Computed values

We ran DFT (r2SCAN) on an In atom (with a share of the trapped electrons; neighbours O at 2.08, 2.22, 2.26, 2.45 and 2.46 Å; nearest metal Zn at 2.58 Å; 4.91 Å from the defect) at interstitial H (charge -1; as a hydroxyl; nearest metals Zn at 2.4 Å, Ga at 2.4 Å, Zn at 2.4 Å, Zn at 2.7 Å and Ga at 3.1 Å) in amorphous 2:1:3 indium-gallium-zinc oxide (remark: not checked against measurements; a learned potential made the glass; it may ionize in a larger cell; metals trap two of the electrons, and in HSE06 such forms are almost never as stable as charge +1; without the cell's charged background, about 0.2 eV higher per unit of positive charge; with the core hole its sign may differ) and found that its In 1s binding energy shift in the initial-state approximation, relative to the In mean in the pristine film is -0.24 eV and its initial-state chemical shift of the In 1s XPS binding energy from the same atom's defect-free value is -0.36 eV.
When an In atom (bonded to 5 O; 3.75 Å from the defect) at interstitial H (charge -1; as a hydroxyl; nearest metals In at 2.5 Å, In at 2.6 Å, In at 2.6 Å, In at 2.8 Å and In at 2.9 Å) in non-crystalline In-Zn oxide of metal composition In:Zn = 5:1 is calculated with DFT (r2SCAN) (remark: not checked against measurements; a learned potential made the glass; it may ionize in a larger cell; metals trap two of the electrons, and in HSE06 such forms are almost never as stable as charge +1; without the cell's charged background, about 0.2 eV higher per unit of positive charge; with the core hole its sign may differ), the In 1s binding energy shift in the initial-state approximation, relative to the In mean in the pristine film is 0.14 eV and the initial-state chemical shift of the In 1s XPS binding energy from the same atom's defect-free value is 0.12 eV.
When an In atom (bonded to 6 O and 1 H; to 6 O without the defect; 2.08 Å from the defect) at an O vacancy with one H 4.2 Å away (charge -1; as H on metal; the missing O was bonded to 2 In, 1 Ga and 1 Zn; the metals nearest to the vacant site are In at 1.6 Å, In at 2.0 Å, Zn at 2.2 Å, Ga at 3.3 Å and Ga at 3.4 Å) in a-InGaZnO$_4$ is calculated with DFT (r2SCAN) (remark: not checked against measurements; a learned potential made the glass; metals trap two of the electrons, and in HSE06 such forms are almost never as stable as charge +1; without the cell's charged background, about 0.2 eV higher per unit of positive charge; with the core hole its sign may differ), the In 1s binding energy shift in the initial-state approximation, relative to the In mean in the pristine film is 0.22 eV and the initial-state chemical shift of the In 1s XPS binding energy from the same atom's defect-free value is 0.37 eV.
When an In atom (bonded to 7 O; to 6 O without the defect; 3.96 Å from the defect) at an O vacancy holding two H (charge 0; as two H on metals; the missing O was bonded to 2 Ga and 1 Zn; nearest metals Ga at 1.7 Å, Zn at 2.6 Å, Ga at 2.6 Å, Ga at 3.1 Å and Ga at 3.1 Å) in amorphous 1:2:1 indium-gallium-zinc oxide is calculated with DFT (r2SCAN) (remark: not checked against measurements; a learned potential made the glass; includes a lasting rearrangement of the glass; with the core hole its sign may differ), the In 1s binding energy shift in the initial-state approximation, relative to the In mean in the pristine film is 0.63 eV and the initial-state chemical shift of the In 1s XPS binding energy from the same atom's defect-free value is 0.78 eV.
We ran DFT (r2SCAN) on an In atom (with a share of the trapped electrons; neighbours O at 2.16, 2.21, 2.39 and 2.52 Å; nearest metal In at 3.09 Å; 2.83 Å from the defect) at interstitial H (charge -1; as a hydroxyl; nearest metals In at 2.5 Å, Ga at 2.7 Å, In at 2.8 Å, In at 2.8 Å and Ga at 2.9 Å) in non-crystalline In-Ga oxide of metal composition In:Ga = 2:1 (remark: not checked against measurements; a learned potential made the glass; it may ionize in a larger cell; metals trap two of the electrons, and in HSE06 such forms are almost never as stable as charge +1; includes a lasting rearrangement of the glass; without the cell's charged background, about 0.2 eV higher per unit of positive charge; with the core hole its sign may differ) and found that its In 1s binding energy shift in the initial-state approximation, relative to the In mean in the pristine film is 0.17 eV and its initial-state chemical shift of the In 1s XPS binding energy from the same atom's defect-free value is 0.19 eV.
When an In atom (bonded to 7 O; 3.30 Å from the defect) at interstitial H (charge -1; as H on metal; nearest metals In at 1.7 Å, In at 2.0 Å, In at 3.0 Å, In at 3.3 Å and In at 3.4 Å) in non-crystalline In-Ga oxide of metal composition In:Ga = 3:1 is calculated with DFT (r2SCAN) (remark: not checked against measurements; a learned potential made the glass; usually not the lowest form at this charge; without the cell's charged background, about 0.2 eV higher per unit of positive charge; with the core hole its sign may differ), the In 1s binding energy shift in the initial-state approximation, relative to the In mean in the pristine film is -0.10 eV and the initial-state chemical shift of the In 1s XPS binding energy from the same atom's defect-free value is 0.04 eV.
When an In atom (bonded to 6 O; 2.86 Å from the defect) at interstitial H (charge +1; as a hydroxyl; nearest metals Zn at 2.3 Å, Ga at 2.6 Å, Ga at 2.7 Å, In at 2.9 Å and Zn at 2.9 Å) in amorphous 1:1:4 indium-gallium-zinc oxide is calculated with DFT (r2SCAN) (remark: not checked against measurements; a learned potential made the glass; without the cell's charged background, about 0.2 eV higher per unit of positive charge; with the core hole its sign may differ), the In 1s binding energy shift in the initial-state approximation, relative to the In mean in the pristine film is -0.46 eV and the initial-state chemical shift of the In 1s XPS binding energy from the same atom's defect-free value is 0.19 eV.
When an In atom (bonded to 5 O; 3.10 Å from the defect) at interstitial H (charge -1; as H on metal; nearest metals Ga at 1.6 Å, In at 2.3 Å, Ga at 3.0 Å, In at 3.1 Å and Ga at 3.2 Å) in non-crystalline In-Ga oxide of metal composition In:Ga = 1:5 is calculated with DFT (r2SCAN) (remark: not checked against measurements; a learned potential made the glass; usually not the lowest form at this charge; without the cell's charged background, about 0.2 eV higher per unit of positive charge; with the core hole its sign may differ), the In 1s binding energy shift in the initial-state approximation, relative to the In mean in the pristine film is -0.05 eV and the initial-state chemical shift of the In 1s XPS binding energy from the same atom's defect-free value is -0.01 eV.
When an In atom (bonded to 5 O and 1 H; to 5 O without the defect; 1.96 Å from the defect) at interstitial H (charge -1; as H on metal; nearest metals Ga at 1.8 Å, In at 2.0 Å, In at 2.1 Å, Ga at 3.0 Å and Ga at 3.6 Å) in amorphous In-Ga oxide (In:Ga = 1:2) is calculated with DFT (r2SCAN) (remark: not checked against measurements; a learned potential made the glass; usually not the lowest form at this charge; without the cell's charged background, about 0.2 eV higher per unit of positive charge; with the core hole its sign may differ), the In 1s binding energy shift in the initial-state approximation, relative to the In mean in the pristine film is 0.29 eV and the initial-state chemical shift of the In 1s XPS binding energy from the same atom's defect-free value is 0.29 eV.
When an In atom (bonded to 5 O; 3.56 Å from the defect) at an O vacancy holding one H (charge -1; as H on metal; the missing O was bonded to 2 In and 1 Ga; nearest metals Ga at 1.6 Å, In at 1.7 Å, In at 2.4 Å, Zn at 3.3 Å and Zn at 3.7 Å) in amorphous 5:1:6 indium-gallium-zinc oxide is calculated with DFT (r2SCAN) (remark: not checked against measurements; a learned potential made the glass; it may ionize in a larger cell; metals trap two of the electrons, and in HSE06 such forms are almost never as stable as charge +1; without the cell's charged background, about 0.2 eV higher per unit of positive charge; with the core hole its sign may differ), the In 1s binding energy shift in the initial-state approximation, relative to the In mean in the pristine film is -0.07 eV and the initial-state chemical shift of the In 1s XPS binding energy from the same atom's defect-free value is -0.01 eV.
We ran DFT (r2SCAN) on an In atom (bonded to 5 O; 2.86 Å from the defect) at interstitial H (charge +1; as a hydroxyl; nearest metals Zn at 2.2 Å, In at 2.4 Å, In at 2.6 Å, Ga at 2.6 Å and In at 2.9 Å) in amorphous 3:1:1 indium-gallium-zinc oxide (remark: not checked against measurements; a learned potential made the glass; without the cell's charged background, about 0.2 eV higher per unit of positive charge; with the core hole its sign may differ) and found that its In 1s binding energy shift in the initial-state approximation, relative to the In mean in the pristine film is 0.17 eV and its initial-state chemical shift of the In 1s XPS binding energy from the same atom's defect-free value is 0.10 eV.
When an In atom (bonded to 6 O; 3.98 Å from the defect) at an O vacancy (charge +2; the missing O was bonded to 1 In and 2 Ga; nearest metals In at 2.2 Å, Ga at 2.4 Å, Ga at 2.8 Å, Ga at 2.9 Å and Zn at 3.0 Å) in amorphous 1:3:2 indium-gallium-zinc oxide is calculated with DFT (r2SCAN) (remark: not checked against measurements; a learned potential made the glass; without the cell's charged background, about 0.2 eV higher per unit of positive charge; with the core hole its sign may differ), the In 1s binding energy shift in the initial-state approximation, relative to the In mean in the pristine film is 0.41 eV and the initial-state chemical shift of the In 1s XPS binding energy from the same atom's defect-free value is 0.17 eV.
When an In atom (bonded to 4 O; 3.90 Å from the defect) at interstitial H (charge +1; as a hydroxyl; nearest metals Ga at 2.4 Å, Ga at 2.5 Å, Ga at 2.9 Å, Ga at 2.9 Å and In at 3.4 Å) in amorphous In-Ga-Zn oxide (In:Ga:Zn = 2:3:1) is calculated with DFT (r2SCAN) (remark: not checked against measurements; a learned potential made the glass; without the cell's charged background, about 0.2 eV higher per unit of positive charge; with the core hole its sign may differ), the In 1s binding energy shift in the initial-state approximation, relative to the In mean in the pristine film is 0.43 eV and the initial-state chemical shift of the In 1s XPS binding energy from the same atom's defect-free value is 0.07 eV.
We ran DFT (r2SCAN) on an In atom (bonded to 4 O; 3.82 Å from the defect) at an O vacancy with one H 2.7 Å away (charge -1; as H on metal; the missing O was bonded to 3 In and 1 Zn; the metals nearest to the vacant site are In at 1.5 Å, In at 2.1 Å, Zn at 2.2 Å, In at 2.4 Å and In at 3.7 Å) in non-crystalline In-Zn oxide of metal composition In:Zn = 2:1 (remark: not checked against measurements; a learned potential made the glass; it may ionize in a larger cell; metals trap two of the electrons, and in HSE06 such forms are almost never as stable as charge +1; without the cell's charged background, about 0.2 eV higher per unit of positive charge; with the core hole its sign may differ) and found that its In 1s binding energy shift in the initial-state approximation, relative to the In mean in the pristine film is 0.13 eV and its initial-state chemical shift of the In 1s XPS binding energy from the same atom's defect-free value is -0.14 eV.
We ran DFT (r2SCAN) on an In atom (bonded to 3 O and 2 H; to 5 O without the defect; 1.86 Å from the defect) at an O vacancy with two H 4.1 and 4.2 Å away (charge 0; as two H on metals; the missing O was bonded to 4 In; the metals nearest to the vacant site are In at 2.3 Å, In at 2.6 Å, In at 2.6 Å, In at 2.8 Å and Zn at 3.0 Å) in amorphous In-Zn oxide (In:Zn = 1:2) (remark: not checked against measurements; a learned potential made the glass; with the core hole its sign may differ) and found that its In 1s binding energy shift in the initial-state approximation, relative to the In mean in the pristine film is 0.38 eV and its initial-state chemical shift of the In 1s XPS binding energy from the same atom's defect-free value is 0.14 eV.
When an In atom (bonded to 5 O and 1 H; to 6 O without the defect; 2.44 Å from the defect) at interstitial H (charge -1; as H on metal; nearest metals In at 2.0 Å, In at 2.1 Å, In at 2.4 Å, In at 2.8 Å and In at 3.3 Å) in a-In$_2$O$_3$ is calculated with DFT (r2SCAN) (remark: not checked against measurements; a learned potential made the glass; usually not the lowest form at this charge; without the cell's charged background, about 0.2 eV higher per unit of positive charge; with the core hole its sign may differ), the In 1s binding energy shift in the initial-state approximation, relative to the In mean in the pristine film is 0.15 eV and the initial-state chemical shift of the In 1s XPS binding energy from the same atom's defect-free value is 0.13 eV.